We ran ωB97X-D3(BJ) on the homogeneous gas reaction Al(CH₃)₂Cl + SiCl₂ → Al(SiCl₃)(CH₃)₂ (bond insertion) and found that its Hirshfeld charge on the Al in the product is 0.52 e and its Hirshfeld charge on the Si in the product is 0.19 e.
We ran ωB97X-D3(BJ) on the gas-phase insertion AlCl3 + SiCl2 → Al(SiCl3)Cl2 and found that its Hirshfeld charge on the Al in the product is 0.46 e and its Hirshfeld charge on the Si in the product is 0.20 e.